Simulation summary

formula  system  method  remark  result
bare Cu(111)  reaction AlHMe2 → AlMe2* + H* (AlHMe2 = hydridodimethylaluminium) at a full inhibitor layer of aniline (bound by aniline → C6H6N* + ½ H2; 5.4 per nm²), 1.48 nm² cell  r2SCAN+rVV10  not checked against measurements; includes a rearrangement of the surface; other bonds change too; the inhibitors move aside, over an unknown barrier  reaction energy to the adsorbed products, relative to the separated reactants -0.50 eV
amorphous HfO2 with 6.7 OH/nm²  reaction Hf(NMe2)4 → HfC8H24N4(H)* (in which the surface's O-H bond parts, with what it took from the surface in brackets; Hf(NMe2)4 = tetrakis(dimethylamido)hafnium) at a full inhibitor layer of 1,2-ethanedithiol (bound by ethanedithiol + OH* → C2H5S2* + H2O; 3.3 per nm²), less one molecule per cell,, 1.19 nm² cell  rev-vdW-DF2//r2SCAN+rVV10  not checked against measurements; one patch of a glass that a learned potential made  reaction energy to the adsorbed products, relative to the separated reactants -1.61 eV
bare amorphous Al2O3 substrate  reaction [C6H6N]* + Ru(tmm)(CO)3 → [C6H6N]Ru(tmm)(CO)2* + CO (Ru(tmm)(CO)3 = tricarbonyl(trimethylenemethane)ruthenium) at a full inhibitor layer of aniline (bound by aniline → C6H6N* + H*; 2.7 per nm²), 1.11 nm² cell  HSE06-D3(BJ)//r2SCAN+rVV10  not checked against measurements; one patch of a glass that a learned potential made  reaction energy to the adsorbed products, relative to the separated reactants 0.46 eV; overall energy change of reaction from isolated reactants to isolated products 0.62 eV
bare W(110) slab  reaction PC8H19O3* → C8H18 + PHO3* at a full inhibitor layer of octylphosphonic acid (bound by OctPO3H2 → PC8H18O3* + ½ H2; 5.4 per nm²), 1.48 nm² cell  RPBE//r2SCAN+rVV10  r2SCAN+rVV10 missed its lab check on layers' densities and losses; other bonds change too; the products may lie far above their lowest places  reaction energy to the adsorbed products -0.74 eV
fluorine-functionalized amorphous SiO2 at a coverage of 4.1 F/nm²  reaction F* + Hf(MeCp)2Me(OMe) → OMe* + Hf(MeCp)2MeF (Hf(MeCp)2Me(OMe) = methoxo(methyl)bis(methylcyclopentadienyl)hafnium), 1.45 nm² cell  r2SCAN+rVV10  not checked against measurements; one patch of a glass that a learned potential made; the slab has a lower form  reaction energy to the adsorbed products, relative to the separated reactants -0.91 eV; overall energy change of reaction from isolated reactants to isolated products -0.24 eV; by-product desorption energy 0.67 eV
TiN(111) + 1 ML O (next-layer N sites) + 1/3 ML H (on O)  reaction Mo(C6H6)2 → Mo(C6H6)* + C6H6, 0.93 nm² cell  rev-vdW-DF2//r2SCAN+rVV10  not checked against measurements; a structure isn't fully relaxed  reaction energy to the adsorbed products, relative to the separated reactants -0.26 eV; overall energy change of reaction from isolated reactants to isolated products 0.16 eV; by-product desorption energy 0.42 eV
amorphous WO3 with 4.1 OH/nm² (model of the native oxide on W)  reaction MoCl5 → MoCl4* + Cl* at a full inhibitor layer of ethanol (bound by EtOH + OH* → C2H5O* + H2O; 3.4 per nm²), less one molecule per cell,, 1.46 nm² cell  HSE06-D3(BJ)//r2SCAN+rVV10  not checked against measurements; one patch of a glass that a learned potential made  reaction energy to the adsorbed products, relative to the separated reactants -1.31 eV
β-Si3N4(0001) with 6.0 Cl and 6.0 NH per nm²  reaction N-H* + HfCl4 → N-HfCl3* + HCl, 1.50 nm² cell  optB88-vdW//r2SCAN+rVV10  not checked against measurements  reaction energy to the adsorbed products, relative to the separated reactants 1.63 eV; overall energy change of reaction from isolated reactants to isolated products 1.83 eV; by-product desorption energy 0.20 eV
monoclinic ZrO2(-111), hydroxylated (4.5 bridging OH per nm²)  reaction [C2H3O2]* + HfCl4 → Cl* + [C2H3O2]HfCl3* at a full inhibitor layer of acetic acid (bound by AcOH + OH* → C2H3O2* + H2O; 4.5 per nm²), less one molecule per cell,, 1.33 nm² cell  optB88-vdW//r2SCAN+rVV10  not checked against measurements; in the adsorbed product the ligand only bridges to the surface  reaction energy to the adsorbed products, relative to the separated reactants -2.38 eV
amorphous MoO3 with 4.1 OH per nm² (a model of molybdenum's native oxide), carrying the product of Ru(cymene)(chd) → Ru(cymene)* + chd  reaction Ru(cymene)* + H2 → Ru(H2)* + cymene, 1.46 nm² cell  HSE06-D3(BJ)//r2SCAN+rVV10  not checked against measurements; a structure isn't fully relaxed; its electronic state is in doubt; one patch of a glass that a learned potential made; the precursor's own reaction is doubtful  overall energy change of reaction from isolated reactants to isolated products 1.22 eV
bare Ru(0001) slab  reaction C7H15F3NSi* → CH2* + C6H13F3NSi* at a full inhibitor layer of (dimethylamino)dimethyl(3,3,3-trifluoropropyl)silane (bound by SiMe2(C2H4CF3)(NMe2) → SiC7H15NF3* + ½ H2; 1.9 per nm²), 1.57 nm² cell  rev-vdW-DF2//r2SCAN+rVV10  r2SCAN+rVV10 missed its lab check on layers' densities and losses; the products may lie far above their lowest places  reaction energy to the adsorbed products -0.24 eV
native oxide of Co metal (wurtzite CoO(0001) model, 5.7 bridging OH groups per nm²)  reaction O-H* + MoO2Br2 → O-MoO2Br* + HBr, 1.40 nm² cell  r2SCAN+rVV10  not checked against measurements; other bonds change too  overall energy change of reaction from isolated reactants to isolated products -1.23 eV
Mo(110) with a (2×1) overlayer of 0.5 ML O in threefold hollow sites  reaction MoCl5 → MoCl4* + Cl*, 1.12 nm² cell  RPBE//r2SCAN+rVV10  not checked against measurements  reaction energy to the adsorbed products, relative to the separated reactants -1.57 eV